DFT results

Task: estimate the RPA@r²SCAN result for orthorhombic Hf2 N1 Ti2 [#65] (remark: doubtful: the cell and its end members may not have kept one structure).
Answer: mixing enthalpy with respect to Cmmm Ti₄N and Cmmm Hf₄N 4.517 meV atom⁻¹

Q: What does DFT-r2SCAN give for orthorhombic Hf1 N1 Ti3 [#38] (remark: doubtful: the cell and its end members may not have kept one structure)?
A: The mixing enthalpy with respect to Cmmm Ti₄N and Cmmm Hf₄N is 34.49 meV atom⁻¹.